Computed values

ordered Mg0.5Zn0.5GeAs2 [No. 17] by r2SCAN+rVV10 → density ρ 4.75 g/cm³, ΔE vs. competing phases 19 meV/atom, crystal binding energy relative to isolated atoms 3.25 eV per atom
germanium dibromide [No. 136] by HSE06 → calculated smallest direct gap 2.61 eV, calculated electronic band gap Eg with SOC included 2.00 eV, density ρ 4.18 g/cm³, ΔE vs. competing phases 83 meV/atom
Y5GaSe4 [I4/m], spin-orbit: if heavy by phonons alone in r2SCAN, at 300 K → electron-phonon resistivity ρe-ph at T = 300 K 28.09 uOhm cm, electron mean free path λ at 300 K (r2SCAN, with any SOC correction) 8.3 nm
titanium monoantimonide [No. 194] by r²SCAN → max. atomic moment 0.57 μ_B, magnetic polarization J 0.00 T, unsigned degree of spin polarisation at EF 0.00 %, ferromagnetic stabilization energy relative to the lowest competing magnetic order -8 meV per magnetic atom
Mg2SnAs2Se [No. 119] by r²SCAN → ΔHf -0.8 eV per atom
Nb4NiGe(101) surface [No. 97], no spin by r²SCAN → E_surf 2.5 J/m2
wurtzite GeSi [P63mc] by DD-RSH-CAM with spin-orbit coupling → offset of the lowest direct gap above the band gap calculated with DD-RSH-CAM 0.18 eV
MgCu6Zn5 [No. 164] by r²SCAN → ΔHf -0.1 eV per atom
Sr3Nb3Mo4S14F3 [No. 1], compare: mixture by PBEsol against the same mixture relaxed again → E(compound) − E(competing-phase mixture) in PBEsol 20 meV/atom
MnP-type nickel monosilicide by r²SCAN → ΔHf -0.5 eV per atom; vs measured: formation enthalpy = -20.5 kcal/mol (298 K, listed as formation energy)
MgCoGe [No. 129] by r²SCAN (remark: the magnetic order is undecided) → net magnetic moment μ 0.0 μB/atom
Cu2ZnSiSe3S [No. 8] by Boltzmann equation in r2SCAN → off-diagonal fraction κOD/κL at 300 K (BTE, r2SCAN) 2.06 %, ratio of largest to smallest principal lattice thermal conductivity at 300 K from the phonon Boltzmann equation at the r²SCAN level 1.04, smallest eigenvalue of the κL tensor at 300 K (r2SCAN-BTE) 5.21 W/(m·K), ⟨Γ/ω⟩ (phonon BTE, r2SCAN, 300 K) 2.41 %, orientation-averaged phonon thermal conductivity at 300 K from r²SCAN Boltzmann transport calculations 5.28 W/(m·K)
LiBa2GaP2H2 [P-4m2] by r²SCAN → net magnetic moment μ 0.0 μB/atom
CsAlSn4Ge [I-4m2], temperature: 300 by Boltzmann equation in PET-MAD, on a structure that the potential relaxed and DFT didn't (remark: without scattering by electrons; metallic, and in good metals electrons carry most of the heat; the lattice part leaves out scattering by electrons, so may be too high) → MLIP-BTE ⟨κ_lat⟩ at 300 K 2.57 W/(m·K), lattice thermal conductivity (LTC) along the highest-LTC direction, MLFF-based BTE, 300 K 2.67 W/(m·K), κL along the lowest-κ direction at 300 K (MLIP, BTE) 2.52 W/(m·K), MLIP-based Boltzmann-transport lattice thermal conductivity anisotropy (highest/lowest direction) at 300 K 1.06, κL,avg (300 K, isotopically pure, BTE, MLIP) 2.61 W/(m·K), κL along a at 300 K (MLIP, BTE) 2.52 W/(m·K)
LiRhPdSb(112) surface [No. 129] by r²SCAN → E_surf 1.0 J/m2
ZnNi9O10 [No. 2] by r2SCAN+U → density ρ 6.80 g/cm³, ΔE vs. competing phases 13 meV/atom
Mo2Co [No. 140] by r²SCAN → density ρ 9.99 g/cm³, ΔE vs. competing phases 126 meV/atom, crystal binding energy relative to isolated atoms 5.20 eV per atom, DOS at EF 0.91 per eV per atom
spinel magnesium chromite by r2SCAN+U → ΔE = E(FM) − E(lowest order, noncollinear included) 26 meV per magnetic atom
Hg5S4O14 [No. 5], gap: HSE06, wavelength: 589, thickness: 500 by r2SCAN with independent particles and HSE06's gap, at long wavelengths → long-wavelength refractive index (IPA) 1.95, Δn(ω→0) in the IPA 0.485
RbTlZn3O4 [No. 5] by r²SCAN → ΔHf -1.4 eV per atom
Co2AlRh3S8 [No. 212] by r2SCAN+DMFT at 600 K with no U on the anions, paramagnetic, at long wavelengths → DMFT refractive index n in the long-wavelength limit 3.57
Li2NiGe3O8 [P4332] by r2SCAN+U (remark: the magnetic order is undecided) → max. atomic moment 1.69 μ_B, magnetic polarization J 0.17 T, ferromagnetic stabilization energy relative to the lowest competing magnetic order 0.0 meV per magnetic atom
Mg4RhAu6Ga6 [No. 229] by PBEsol → mean atomic volume 17 Å³/atom
NiPtS2 [No. 47] by r²SCAN → density ρ 7.71 g/cm³, ΔE vs. competing phases 25 meV/atom, crystal binding energy relative to isolated atoms 4.55 eV per atom
magnesium indium sulfide [No. 227], carriers: electrons by HSE06 with spin-orbit coupling where it matters, over all directions → effective mass of electrons 0.40 mₑ
PbCu2O2 [C2/c], temperature: 300 by Boltzmann equation in PET-OMAD, on a structure that the potential relaxed and DFT didn't → wave-like tunneling fraction of κL at 300 K from the Boltzmann transport equation with a machine learning potential 13.17 %, proportion of heat-carrying phonon scattering due to 4-phonon interactions at 300 K (Peierls-Boltzmann equation, machine-learning force field) 30.2 %, MLIP-BTE mean free path Λ50 at 50% thermal conductivity accumulation at 300 K 5.2 nm, κL along a at 300 K (MLIP, BTE) 1.27 W/(m·K), phononic thermal conductivity κph parallel to the crystallographic b axis at 300 K from the BTE with a machine learning potential (MLP) 1.38 W/(m·K), κL,c(300 K) from MLIP + phonon BTE 1.58 W/(m·K)
Hf2Ti3GeO12 [No. 2] by r²SCAN → K0 201 GPa
HgGa2Al2 [No. 166] by r2SCAN+rVV10 → ΔHf 0.1 eV per atom
Mg2ZrAlB8 [No. 191], spin-orbit: if heavy by phonons alone in r2SCAN, at 300 K → electron-phonon resistivity ρe-ph at T = 300 K 7.61 uOhm cm, electron mean free path λ at 300 K (r2SCAN, with any SOC correction) 27.8 nm
MgIr2P2 [No. 154] by PBEsol → K0 160 GPa
ordered In0.25Ga0.25Al0.5Sb [No. 82], temperature: 900, bands: hse06, carriers: electrons, doping: 19 by AMSET without the carriers' screening of phonons (r2SCAN's bands fitted to HSE06's, with spin-orbit coupling) → fraction of electron scattering due to polar phonons in the pure crystal at 900 K 71 %, electron POP scattering rate at 900 K (undoped crystal) 27.6 per ps, S (AMSET, ne = 10¹⁹ cm⁻³, T = 900 K) -347 uV/K
CsGe2I5 [No. 12] by r2SCAN+rVV10 (remark: without LO-TO splitting) → top zone-centre optical mode 169 cm^-1